{"formula": "monoclinic Ge2SSe", "sg": "P21/m, no. 11", "xc": "rev-vdW-DF2", "mean layer spacing [Å]": 5.396}
{"formula": "monoclinic W2Se3S", "sg": "Cm, no. 8", "xc": "PBE+D3(BJ)", "mean layer spacing [Å]": 6.338}
{"formula": "monoclinic BiSbSeTe2", "sg": "C2/m, no. 12", "xc": "r2SCAN+D3(BJ)", "mean layer spacing [Å]": 10.22}
{"formula": "NbSnSeS3", "sg": "Pm", "xc": "PBE+D3(BJ)", "mean layer spacing [Å]": 5.681}
{"formula": "monoclinic ZrTiSnSe6", "sg": "Cm, no. 8", "xc": "PBE+D3(BJ)", "mean layer spacing [Å]": 5.934}
{"formula": "monoclinic MoSeTe", "sg": "Cm, no. 8", "xc": "r2SCAN+rVV10", "mean layer spacing [Å]": 6.896}
{"formula": "trigonal Cd2In2O5", "sg": "P-3m1, no. 164", "case": "2D slab, 2L", "xc": "PBE+D3(BJ)", "remark": "doubtful", "mean layer spacing [Å]": 12.55}
{"formula": "Bi3SbTe6", "sg": "Pm", "xc": "PBE+D3(BJ)", "mean layer spacing [Å]": 10.04}
{"formula": "monoclinic WMoTe4", "sg": "Cm, no. 8", "xc": "rev-vdW-DF2", "mean layer spacing [Å]": 7.065}
{"formula": "monoclinic SnGeS2Se2", "sg": "Cm, no. 8", "xc": "PBE+D3(BJ)", "mean layer spacing [Å]": 5.883}
{"formula": "monoclinic WSSe", "sg": "Cm, no. 8", "xc": "PBE+D3(BJ)", "mean layer spacing [Å]": 6.258}
{"formula": "Bi4AsTe4Cl", "sg": "C2/m", "xc": "PBE+D3(BJ)", "mean layer spacing [Å]": 9.807}
{"formula": "monoclinic Bi2Sb2SeTe5", "sg": "C2/m, no. 12", "xc": "PBE+D3(BJ)", "mean layer spacing [Å]": 9.971}
{"formula": "WMoS4", "sg": "C2/m", "xc": "PBE+D3(BJ)", "mean layer spacing [Å]": 6.049}
{"formula": "monoclinic germanium phosphide", "sg": "C2/m, no. 12", "xc": "PBE+D3(BJ)", "mean layer spacing [Å]": 5.971}
{"formula": "monoclinic BiSb3Se3Te3", "sg": "Cm, no. 8", "xc": "PBE+D3(BJ)", "mean layer spacing [Å]": 9.726}
{"formula": "monoclinic aluminum chloride", "sg": "C2/m, no. 12", "xc": "r2SCAN+D3(BJ)", "mean layer spacing [Å]": 5.835}
{"formula": "ZrSnSe2S2", "sg": "P2/m", "xc": "PBE+D3(BJ)", "mean layer spacing [Å]": 5.912}
{"formula": "monoclinic WMo3S8", "sg": "Pm, no. 6", "xc": "PBE+D3(BJ)", "mean layer spacing [Å]": 5.998}
{"formula": "monoclinic TaWS4", "sg": "C2/m, no. 12", "xc": "PBE+D3(BJ)", "mean layer spacing [Å]": 5.985}
{"formula": "monoclinic Hf2TiSnS8", "sg": "Pm, no. 6", "xc": "PBE+D3(BJ)", "mean layer spacing [Å]": 5.720}
{"formula": "monoclinic ZrMoSe2Te2", "sg": "Cm, no. 8", "xc": "PBE+D3(BJ)", "mean layer spacing [Å]": 7.029}
{"formula": "monoclinic BiTaSe4", "sg": "P2/m, no. 10", "xc": "PBE+D3(BJ)", "mean layer spacing [Å]": 5.829}
{"formula": "monoclinic HfSSe", "sg": "P2/m, no. 10", "xc": "PBE+D3(BJ)", "mean layer spacing [Å]": 5.955}